Calculated properties

| formula | symmetry | theory | remark | mixing enthalpy with respect to F-43m BeSe and F-43m BeS [meV/atom] |
|---|---|---|---|---|
| ordered BeSe₀.₅S₀.₅ | P-4m2 | r²SCAN+D4 | doubtful: it includes the strain energy of another functional's geometry | 15.76 |